| formula | case | functional | remark | share of the valence band maximum on layer 6 from the bottom [%] | conduction band minimum relative to the vacuum above (at K) [eV] | share of the conduction band minimum on layer 1 from the bottom [%] | share of the conduction band minimum on layer 2 from the bottom [%] | share of the conduction band minimum on layer 3 from the bottom [%] | share of the conduction band minimum on layer 4 from the bottom [%] |
|---|---|---|---|---|---|---|---|---|---|
| 6-layer stack of MoS$_{2}$ in AbA BcB CaC AbA CaC BcB stacking | stacking order: bottom → top, anions: uppercase | HSE06 on r2SCAN+rVV10 geometries | not checked against measurements | 3 | -4.266 | 100 | 0.00 | 0.00 | 0.00 |